Computed values

Within B2GP-PLYP-D3(BJ)//ωB97X-D3(BJ), the gas-phase dissociative ionization e⁻ + ZnEt(NCO) → Zn(NCO)⁺ + C2H5 + 2 e⁻ (remark: not checked against measurements) is found to have a thermodynamic threshold energy at 0 K of 11.92 eV. Within r2SCAN-D4//ωB97X-D3(BJ), dissociative electron attachment to gas-phase HfF₂(NH₃) producing HfF₂⁻ and NH₃ (remark: not checked against measurements; the spin-orbit correction may lower a closed shell slightly too much) is found to have a thermodynamic threshold energy at 0 K of 0.13 eV. Within r2SCAN-D4//ωB97X-D3(BJ), the gas-phase dissociative ionization e⁻ + Rh(iPr-amd)(CO) → Rh(iPr-amd)⁺ + CO + 2 e⁻ (iPr-amd: N,N'-diisopropylacetamidinato) (remark: not checked against measurements) is found to have a thermodynamic threshold energy at 0 K of 8.66 eV. the gas-phase dissociative electron attachment e⁻ + MgMe(OH) → Mg(OH) + CH3⁻ was studied in B2GP-PLYP-D3(BJ)//ωB97X-D3(BJ) (remark: not checked against measurements), where its thermodynamic threshold energy at 0 K equals 2.70 eV. Within ωB97M-V//ωB97X-D3(BJ), the gas-phase dissociative ionization e⁻ + ZrF4(NCMe) → ZrF3(NCMe) + F⁺ + 2 e⁻ (NCMe: acetonitrile) (remark: not checked against measurements) is found to have a thermodynamic threshold energy at 0 K of 24.17 eV. Within ωB97M-V//ωB97X-D3(BJ), the gas-phase dissociative electron attachment e⁻ + EtC≡CEt → CH3CH2CCCH2⁻ + CH3 (parent molecule: 3-hexyne) (remark: not checked against measurements) is found to have a thermodynamic threshold energy at 0 K of 2.53 eV. Within B2GP-PLYP-D3(BJ)//ωB97X-D3(BJ), the gas-phase dissociative ionization e⁻ + GeH2MeCl → GeH2Me⁺ + Cl + 2 e⁻ (remark: not checked against measurements) is found to have a thermodynamic threshold energy at 0 K of 11.47 eV. the gas-phase dissociative ionization e⁻ + AuCl(PMe3) → Au(PMe3)⁺ + Cl + 2 e⁻ was studied in B2GP-PLYP-D3(BJ)//ωB97X-D3(BJ) (remark: not checked against measurements), where its thermodynamic threshold energy at 0 K equals 10.21 eV. Within ωB97M-V//ωB97X-D3(BJ), the electron-impact fragmentation of AsH₂(NCO) gas into the positive ion AsH₂⁺ and the negative ion NCO⁻ (remark: not checked against measurements) is found to have a thermodynamic threshold energy at 0 K of 8.96 eV. Within PBE0-D3(BJ)//ωB97X-D3(BJ), the gas-phase dissociative electron attachment e⁻ + AlH2Me → AlH2 + CH3⁻ (remark: not checked against measurements) is found to have a thermodynamic threshold energy at 0 K of 3.43 eV. Within PBE0-D3(BJ)//ωB97X-D3(BJ), the gas-phase dissociative electron attachment e⁻ + MoSCl2 → MoSCl⁻ + Cl (remark: not checked against measurements) is found to have a thermodynamic threshold energy at 0 K of 2.10 eV. Within PBE0-D3(BJ)//ωB97X-D3(BJ), the gas-phase dissociative ionization e⁻ + GaMe2(SiMe3) → GaMe(SiMe3)⁺ + CH3 + 2 e⁻ (remark: not checked against measurements) is found to have a thermodynamic threshold energy at 0 K of 8.45 eV. the gas-phase dissociative electron attachment e⁻ + CF3C≡CF → C3F3⁻ + F (parent molecule: tetrafluoropropyne) was studied in CCSD(T)//ωB97X-D3(BJ) (remark: not checked against measurements), where its thermodynamic threshold energy at 0 K equals 2.88 eV. the gas-phase dissociative ionization e⁻ + SnOBr → SnO + Br⁺ + 2 e⁻ was studied in ωB97M-V//ωB97X-D3(BJ) (remark: not checked against measurements), where its thermodynamic threshold energy at 0 K equals 13.11 eV. the gas-phase ion-pair dissociation e⁻ + FeI(CO)₂ → Fe(CO)₂⁺ + I⁻ + e⁻ was studied in ωB97M-V//ωB97X-D3(BJ) (remark: not checked against measurements), where its thermodynamic threshold energy at 0 K equals 6.39 eV. the dissociation of an isolated NbH₂ molecule into NbH and H⁻ upon capture of a free electron was studied in B2GP-PLYP-D3(BJ)//ωB97X-D3(BJ) (remark: not checked against measurements), where its thermodynamic threshold energy at 0 K equals 2.14 eV. H atom elimination from GeHBr upon gas-phase electron capture to leave the GeBr⁻ anion was studied in r2SCAN-D4//ωB97X-D3(BJ) (remark: not checked against measurements), where its thermodynamic threshold energy at 0 K equals 1.22 eV. Within r2SCAN-D4//ωB97X-D3(BJ), I atom elimination from GeHI₃ upon gas-phase electron capture to leave the GeHI₂⁻ anion (remark: not checked against measurements) is found to have a thermodynamic threshold energy at 0 K of -0.67 eV. the dissociation of an isolated PH(CF₃) molecule into P(CF₃) and H⁻ upon capture of a free electron was studied in B2GP-PLYP-D3(BJ)//ωB97X-D3(BJ) (remark: not checked against measurements), where its thermodynamic threshold energy at 0 K equals 2.70 eV. the process RuI₄(g) + e⁻ → RuI₃(g) + I⁺(g) + 2e⁻ was studied in PBE0-D3(BJ)//ωB97X-D3(BJ) (remark: not checked against measurements; includes a large, rough spin-orbit shift), where its thermodynamic threshold energy at 0 K equals 12.11 eV. the gas-phase dissociative ionization e⁻ + i-Si4H10 → Si(SiH3)3⁺ + H + 2 e⁻ was studied in ωB97M-V//ωB97X-D3(BJ) (remark: not checked against measurements), where its thermodynamic threshold energy at 0 K equals 10.73 eV. the gas-phase dissociative ionization e⁻ + RuHF2 → RuF2 + H⁺ + 2 e⁻ was studied in r2SCAN-D4//ωB97X-D3(BJ) (remark: not checked against measurements), where its thermodynamic threshold energy at 0 K equals 16.08 eV. Within r2SCAN-D4//ωB97X-D3(BJ), the gas-phase dissociative ionization e⁻ + SeH(OMe) → Se(OMe)⁺ + H + 2 e⁻ (remark: not checked against measurements) is found to have a thermodynamic threshold energy at 0 K of 11.54 eV. the gas-phase dissociative ionization e⁻ + NiCp(OH) → NiCp + OH⁺ + 2 e⁻ was studied in PBE0-D3(BJ)//ωB97X-D3(BJ) (remark: not checked against measurements), where its thermodynamic threshold energy at 0 K equals 16.97 eV.